tetragonal Ca2Ni3IrSi4 (P-4m2) by r2SCAN => cell volume per atom 15.2 Å³ per atom
orthorhombic YBi2IrO8 (Cmmm) by r2SCAN => cell volume per atom 14.1 Å³ per atom